{"formula": "Sr₃Ga₃NbSi₂O₁₄", "sg": "P321, No. 150", "xc": "r2SCAN", "net moment [μB per atom]": 0.00}
{"formula": "hafnium titanium nitride (HfTiN₂)", "sg": "C2/m, No. 12", "xc": "r2SCAN", "net moment [μB per atom]": 0.00}
{"formula": "LiSiB", "sg": "F4̄3m, No. 216", "xc": "r2SCAN+rVV10", "net moment [μB per atom]": 0.00}
{"formula": "yttrium copper germanide (Y₂CuGe)", "sg": "Amm2, No. 38", "xc": "r2SCAN", "net moment [μB per atom]": 0.00}